DFT results

With RPBE ΔSCF on r²SCAN+rVV10 geometries, we obtain for a surface Ta atom (bonded to 5 N, and to O of the adsorbate; 0.2 Å below the adsorbate-free surface's top heavy atom) beside intact adsorbed MoOCl4 on bare cubic TaN(100), distorted (coverage 0.65 per nm²) (remark: its lab check passed, but had no case like this; the thin slab distorts; the surface is metastable, as it has a lower form; partly dissociated, with a bond stretched by over 18%; the slab is probably too thin, so it may be 0.4 eV off; its calibration, in a metal, may not carry over; at best metastable, as a reacted form is lower) a core-level Ta 4f7/2 binding energy (from the Fermi level, calibrated to one measured line) of 24.05 eV.